GFN1-xTB (tight binding) predicts that TaNb2ZrS8 [P-6m2] (remark: doubtful: it relaxed to a cell whose proportions differ from the given one's by over 8%) has a softest optical mode frequency at q = 0 (negative if unstable) of -29.08 1/cm.
r²SCAN+D3(BJ) gives monoclinic HSbTe₂ [C2/m, monoclinic] an atomic volume of 28.5 Å^3/atom.
DFT-HSE06 gives rhombohedral AgSr₂O₂Br [R-3m, rhombohedral] a m_e* of 0.55 m₀.
HSE06+BSE gives α-cristobalite SiO₂ [P4₁2₁2, tetragonal] (+4.5% shear strain between [001] and [100]) an E_b^exc of the direct-exciton ground state of 1.260 eV and a RI at 589 nm (incl. excitons) of 1.525. Measurements on unstrained SiO2 (cristobalite, P41212) find a refractive index of 1.48 (average index). Measurements on unstrained SiO2 (α-quartz, P3121) find an exciton binding energy of 0.6 eV (single crystal, approximate, absorption edge minus first exciton peak).
DFT-PBEsol gives monoclinic InLiNaSbS₄ [P2/m, monoclinic] a m_e* of 0.43 m₀.
DFT (LDA) predicts that tetragonal Co₃ZrSc₂ [P4/mmm, tetragonal] (remark: doubtful) has a density of states N(E) averaged over approximately E_F ± 0.2 eV of 0.800 states/eV per atom, a Voigt–Reuss–Hill shear modulus of 48.73 GPa, a Hill-averaged Young's modulus of 132.0 GPa, a c11 of 215.1 GPa, a c12 of 116.1 GPa and a c13 of 122.8 GPa.
r²SCAN+D3(BJ) predicts that hexagonal MoW₂Se₆ [P-6m2, hexagonal] (at 1.5 GPa) has a volume strain ε_V of -3.190 %.
MS2 gives monoclinic RhCo₂Nb₃ [Cm, monoclinic] (at 12 GPa) a density of states N(E) averaged over approximately E_F ± 0.4 eV of 0.981 states/eV per atom.
DFT-PBEsol gives orthorhombic CoMo₅Ti₂ [Pmmm, orthorhombic] an atomic volume of 14.7 Å^3/atom.
DFT (LDA) gives monoclinic ReW₂TaS₈ [Cm, monoclinic] a density of states N(E) averaged over approximately E_F ± 0.4 eV of 0.358 states/eV per atom.
SCAN gives monoclinic SnAgAs [C2, monoclinic] (remark: doubtful: it includes the strain energy of another functional's geometry) an E_f of 0.09 eV per atom.
DFT-HSE06 predicts that AuRh7 [Fm-3m] (+2.4% uniaxial strain along [110]) has an atomic volume of 14.1 Å^3/atom.